First-principles data

Zr4RhGe (I422) | HSE06 | B$_0$ 132 GPa
triclinic Li$_2$ZnGeTe$_2$Se$_2$ (No. 1) | PBEsol | B$_0$ 33 GPa
hexagonal K$_2$Ag$_2$SeTe (No. 187) | PBEsol | B$_0$ 29 GPa
PdAg4Sn (C2/m) | HSE06 | B$_0$ 98 GPa